Computed values

At the PBEsol level, Hg2AgSb [Amm2] shows a near-Fermi-level density of states (DOS, window half-width ≈ 0.2 eV) of 0.154 states/eV per atom and a mean carrier speed at the Fermi energy of 8.052 10⁵ m/s.
At the OFR2 level, Ti4RuAu [P4/mmm] shows a near-Fermi-level density of states (DOS, window half-width ≈ 0.2 eV) of 0.606 states/eV per atom.
At the HSE06 level, Ag2 Ta1 [Immm] (remark: doubtful) shows a near-Fermi-level density of states (DOS, window half-width ≈ 0.2 eV) of 0.207 states/eV per atom.
According to PBEsol, In1 Ni1 Pd1 Sn1 [P4mm] (-2.4% axial strain in the [001] direction) has a near-Fermi-level density of states (DOS, window half-width ≈ 0.2 eV) of 0.370 states/eV per atom, a mean carrier speed at the Fermi energy of 6.703 10⁵ m/s, a strain energy of 5.129 meV/atom and a uniaxial stress (tension positive) of -3.957 GPa.
At the WC level, LaZr2Sn [Cmcm] shows a near-Fermi-level density of states (DOS, window half-width ≈ 0.2 eV) of 1.165 states/eV per atom.
According to r2SCAN, Hf3 O1 Pb1 [Cmcm] (ε$_{biax}$ = -2% in the (010) plane) has a near-Fermi-level density of states (DOS, window half-width ≈ 0.2 eV) of 0.488 states/eV per atom and a ⟨σ$_{∥}$⟩ (tension positive) of -3.737 GPa.
At the optB88-vdW level, Ag1 Ni5 Se1 [P4/mmm] shows a near-Fermi-level density of states (DOS, window half-width ≈ 0.2 eV) of 0.983 states/eV per atom.
According to PBEsol, Al3 W4 [I4/mmm] (lattice fixed to that of V$_{4}$Al$_{3}$) has a near-Fermi-level density of states (DOS, window half-width ≈ 0.2 eV) of 0.607 states/eV per atom.
According to r2SCAN, B11 TiAg [P4/nmm] (-1.6% axial strain in the [110] direction) (remark: doubtful) has a near-Fermi-level density of states (DOS, window half-width ≈ 0.2 eV) of 0.422 states/eV per atom and a mean carrier speed at the Fermi energy of 3.915 10⁵ m/s.
At the MVS level, Au1 Ni1 Pt2 Sc4 [R$\bar{3}$m] shows a near-Fermi-level density of states (DOS, window half-width ≈ 0.2 eV) of 0.620 states/eV per atom.
At the HSE06 level, Ag3Pd3InSb [Imm2] shows a near-Fermi-level density of states (DOS, window half-width ≈ 0.2 eV) of 0.288 states/eV per atom.
At the WC level, Ge2 Ta2 W1 [P4/mbm] (ε$_{biax}$ = +1.5% in the (001) plane) shows a near-Fermi-level density of states (DOS, window half-width ≈ 0.2 eV) of 0.574 states/eV per atom.
According to SCAN+rVV10, Ga1 Ir1 Rh1 Zn1 [F$\bar{4}$3m] has a near-Fermi-level density of states (DOS, window half-width ≈ 0.2 eV) of 0.226 states/eV per atom and a mean carrier speed at the Fermi energy of 10.01 10⁵ m/s.
At the WC level, Co3Si [Fm-3m] (on the lattice of Ru3Si) shows a near-Fermi-level density of states (DOS, window half-width ≈ 0.2 eV) of 1.258 states/eV per atom, a mean carrier speed at the Fermi energy of 2.167 10⁵ m/s, a spin polarization P close to the Fermi level of -65.23 % and a maximum local spin moment of 1.775 μB.
According to PBEsol, Co5 Ru1 W2 [Amm2] (-1.5% axial strain in the [010] direction) has a near-Fermi-level density of states (DOS, window half-width ≈ 0.2 eV) of 0.881 states/eV per atom, a strain energy of 3.850 meV/atom and a uniaxial stress (tension positive) of -7.153 GPa.
According to r2SCAN, Fe6 Ge1 In1 [P4/mmm] (under +1.5% shear between [110] and [001]) has a near-Fermi-level density of states (DOS, window half-width ≈ 0.2 eV) of 0.432 states/eV per atom, a spin polarization P close to the Fermi level of 1.54 % and a maximum local spin moment of 2.642 μB.
According to HSE06, MnPt4Ni4 [I4/mmm] has a near-Fermi-level density of states (DOS, window half-width ≈ 0.2 eV) of 0.437 states/eV per atom, a spin polarization P close to the Fermi level of -0.30 % and a maximum local spin moment of 4.268 μB.
At the LAK level, Ta6GaAl [P-6m2] shows a near-Fermi-level density of states (DOS, window half-width ≈ 0.2 eV) of 1.121 states/eV per atom.
At the LDA level, D022 NbPd$_{3}$ (ε$_{biax}$ = +2.4% in the (001) plane) shows a near-Fermi-level density of states (DOS, window half-width ≈ 0.2 eV) of 0.483 states/eV per atom, a mean carrier speed at the Fermi energy of 4.448 10⁵ m/s, a strain energy of 16.01 meV/atom and a ⟨σ$_{∥}$⟩ (tension positive) of 6.931 GPa.
According to HISS, N4 Ru1 Ti2 Zr1 [P$\bar{6}$m2] (lattice fixed to that of Ti$_{2}$MoRuN$_{4}$) has a near-Fermi-level density of states (DOS, window half-width ≈ 0.2 eV) of 0.563 states/eV per atom.
According to r2SCAN, Co1 Pd2 Si4 Ti2 [P$\bar{3}$m1] (ε = +1.6% along [11$\bar{2}$0], all other strain components zero) has a near-Fermi-level density of states (DOS, window half-width ≈ 0.2 eV) of 0.594 states/eV per atom, a strain energy of 2.941 meV/atom and a uniaxial stress (tension positive) of 3.659 GPa.
At the AM05 level, Al2 Ni5 Zn1 [Cmmm] shows a near-Fermi-level density of states (DOS, window half-width ≈ 0.2 eV) of 0.303 states/eV per atom.
At the r2SCAN level, In1 Pd3 [Fm$\bar{3}$m] (lattice fixed to that of Pd$_{3}$Al) shows a near-Fermi-level density of states (DOS, window half-width ≈ 0.2 eV) of 0.344 states/eV per atom and a mean carrier speed at the Fermi energy of 7.604 10⁵ m/s.
At the r2SCAN level, Ag1 Cu1 Li5 [Imm2] shows a near-Fermi-level density of states (DOS, window half-width ≈ 0.2 eV) of 0.337 states/eV per atom.
According to TM, Ag1 Au5 [P$\bar{6}$2m] has a near-Fermi-level density of states (DOS, window half-width ≈ 0.2 eV) of 0.296 states/eV per atom.
At the r²SCAN+rVV10 level, Cu3 V1 [Pm$\bar{3}$m] shows a near-Fermi-level density of states (DOS, window half-width ≈ 0.2 eV) of 0.530 states/eV per atom, a mean carrier speed at the Fermi energy of 3.895 10⁵ m/s, a spin polarization P close to the Fermi level of -9.28 % and a maximum local spin moment of 2.332 μB.
According to r2SCAN, Co3 Fe1 Ni3 [R3m] has a near-Fermi-level density of states (DOS, window half-width ≈ 0.2 eV) of 0.913 states/eV per atom, a spin polarization P close to the Fermi level of -70.94 % and a maximum local spin moment of 2.809 μB.
According to r2SCAN, WPt6Ga [P4/mmm] has a near-Fermi-level density of states (DOS, window half-width ≈ 0.2 eV) of 0.655 states/eV per atom, a G$_{H}$ of 85.49 GPa, an aggregate Young's modulus Y (VRH) of 231.2 GPa, a C11 of 358.6 GPa, a C12 of 227.0 GPa and a C13 of 206.5 GPa.
At the r2SCAN level, D019 MoIr$_{3}$ (ε$_{biax}$ = -1% in the (0001) plane) (remark: doubtful: the average over energy may be far from the value at the Fermi level itself, and can even change the other way) shows a near-Fermi-level density of states (DOS, window half-width ≈ 0.2 eV) of 0.565 states/eV per atom.
At the MS-B86bl level, Ta1 W4 [I4/m] shows a near-Fermi-level density of states (DOS, window half-width ≈ 0.2 eV) of 0.363 states/eV per atom.
At the r2SCAN level, Bi1 Ga1 Sn1 [I4mm] (ε$_{biax}$ = +1% in the (100) plane) shows a near-Fermi-level density of states (DOS, window half-width ≈ 0.2 eV) of 0.491 states/eV per atom, a mean carrier speed at the Fermi energy of 11.20 10⁵ m/s and a ⟨σ$_{∥}$⟩ (tension positive) of 0.631 GPa.
According to LDA, S6 Sn2 Ta1 [R$\bar{3}$] (under +2.25% shear between [11$\bar{2}$0] and [0001]) has a near-Fermi-level density of states (DOS, window half-width ≈ 0.2 eV) of 0.232 states/eV per atom.